Computed values

According to r2SCAN, Sc₄Hf₃O₁₂ in No. 146 has a magnetic moment per atom of 0.00 μB/atom.
According to r2SCAN, a (510)-oriented La₄PdGa₁₂ surface in No. 229 has a surface energy σ of 1.02 J/m^2.
According to r2SCAN, a (110)-oriented LaAlN₂ surface in No. 122 has a valence band maximum below the vacuum level of 3.30 eV.
At the r2SCAN level, CrSiTeO₈ in No. 20 shows a bulk modulus K of 23 GPa.
At the r2SCAN level, Cs7LiPt4Br8Cl16 in Cmm2 shows a rigidity modulus of 6 GPa and a Young's modulus (Y) of 15 GPa.
At the HSE06 level, LaYO3 in R-3 shows a calculated band-gap energy of 5.02 eV.
According to HSE06, Mg₂RuO₄ in No. 91 has a calculated band-gap energy of 1.12 eV.
At the HSE06 level, AgAl₅S₈ in No. 111 shows a calculated band-gap energy of 2.93 eV.